According to r²SCAN+rVV10, Ti2NbCo8Al (Fmmm) (under biaxial strain of +1% in the (001) plane) has an average DOS within approximately ±0.4 eV of the Fermi level of 0.890 states/eV per atom.
According to PBEsol, MnNi2Ga (P4/mmm) (remark: not the ground state) has an average DOS within approximately ±0.4 eV of the Fermi level of 0.693 states/eV per atom and a maximum site-projected spin moment of 3.259 μB. Experiment gives MnNi2Ga (tetragonal martensite) an ordered moment of 2.83 μB (for Mn, extrapolated to 0 K by fit, polarised neutron scattering).
According to WC, Nb6ON5 (I4/mmm) has an average DOS within approximately ±0.4 eV of the Fermi level of 0.581 states/eV per atom.
At the optB86b-vdW level, rubidium cobalt fluoride (RbCoF3) (P4/mmm) shows an average DOS within approximately ±0.4 eV of the Fermi level of 0.717 states/eV per atom and a maximum site-projected spin moment of 2.646 μB. As measured, RbCoF3 (phase not stated) has an ordered moment of 3 μB (for Co, 4.2 K).
At the r²SCAN level, Ti2Co3Ge (P6_3/mmc) shows an average DOS within approximately ±0.4 eV of the Fermi level of 1.016 states/eV per atom.
According to BEEF-vdW, Sc4GeSe3 (P2/c) has an average DOS within approximately ±0.4 eV of the Fermi level of 0.462 states/eV per atom.
At the HSE06 level, Si4CSn2Ge (P1) (Cm ordering, 67% unlike pairs) shows an average DOS within approximately ±0.4 eV of the Fermi level of 0.138 states/eV per atom.
According to PBEsol, Ta2NiSi3 (Fmmm) (cell parameters taken from Zr2NiSi3) has an average DOS within approximately ±0.4 eV of the Fermi level of 0.558 states/eV per atom.
At the HSE06 level, Mg3Y2Lu2Co2 (C2/m) (C2/m ordering, 42% unlike pairs) shows an average DOS within approximately ±0.4 eV of the Fermi level of 0.580 states/eV per atom.
At the PBEsol level, BAlPSb (P-4m2) shows an average DOS within approximately ±0.4 eV of the Fermi level of 0.191 states/eV per atom.
At the r²SCAN+rVV10 level, WTiO4 (I4_1md) (under biaxial strain of +0.8% in the (001) plane) (remark: doubtful: the average over energy may be far from the value at the Fermi level itself, and can even change the other way) shows an average DOS within approximately ±0.4 eV of the Fermi level of 0.503 states/eV per atom.
At the PBEsol+SOC level, FeNi7B4 (Cmm2) (+3% shear strain between [001] and [010]) shows an average DOS within approximately ±0.4 eV of the Fermi level of 0.707 states/eV per atom, a maximum site-projected spin moment of 1.643 μB and a maximum magnitude of the site-projected orbital moment of 0.023 μB.
According to OFR2, ordered In2.5Al0.5N2As (P3m1) (cell parameters taken from In5AlN4P2) has an average DOS within approximately ±0.4 eV of the Fermi level of 0.131 states/eV per atom.
At the r²SCAN level, Sr2La2CuW2O12 (R-3m) shows an average DOS within approximately ±0.4 eV of the Fermi level of 0.141 states/eV per atom, a spin polarisation in the vicinity of the Fermi level of -99.94 % and a maximum site-projected spin moment of 0.673 μB.
At the r²SCAN+SOC level, Zn3HfRh8 (P3m1) shows an average DOS within approximately ±0.4 eV of the Fermi level of 0.669 states/eV per atom.
At the r²SCAN level, HfVO4 (P-42_1m) shows an average DOS within approximately ±0.4 eV of the Fermi level of 0.344 states/eV per atom, a spin polarisation in the vicinity of the Fermi level of 100 % and a maximum site-projected spin moment of 1.085 μB.